Calculated properties

Within rev-vdW-DF2, the reaction cyclo[CH2CH2CH2CH2CHCH]* → cyclo[CH2CH2CH2CHCHCH]* + H* on Si-terminated C49-TiSi2(021) (axes a < c < b) is found to have a C–H distance in the transition state, breaking bond of 1.41 angstrom, an abs(ν_imag) at the TS, rigid slab of 900 1/cm, a net Bader charge on the adsorbate in the activated complex of -0.58 e and a ZPE correction to Ea,fwd of -0.19 eV. cyclo[CCHCHCHCH]* → cyclo[CCCHCHCH]* + H* on the Si-terminated (111) surface of CoSi₂ was studied in rev-vdW-DF2, where its C–H distance in the transition state, breaking bond equals 1.66 angstrom, its abs(ν_imag) at the TS, rigid slab equals 754 1/cm, its net Bader charge on the adsorbate in the activated complex equals -1.52 e and its ZPE correction to Ea,fwd equals -0.16 eV. Within rev-vdW-DF2, the reaction CH₃CH(CH₃)NC(CH₃)NC(CH₂)CH₂* + O* → CH₃CH(CH₂)NC(CH₃)NC(CH₂)CH₂* + OH* on the Cu(111) surface is found to have a C–H distance in the transition state, breaking bond of 1.48 angstrom, a H-O separation at the saddle point for the nascent bond of 1.21 angstrom, an abs(ν_imag) at the TS, rigid slab of 1434 1/cm, a net Bader charge on the adsorbate in the activated complex of -1.59 e and a ZPE correction to Ea,fwd of -0.16 eV. the decomposition of surface-bound (CH₃)₃CN to surface-bound CH₃C(CH₂)(CH₃)N and hydrogen adatom on W(110) was studied in rev-vdW-DF2, where its C–H distance in the transition state, breaking bond equals 1.56 angstrom, its abs(ν_imag) at the TS, rigid slab equals 1008 1/cm, its net Bader charge on the adsorbate in the activated complex equals -1.23 e and its ZPE correction to Ea,fwd equals -0.17 eV.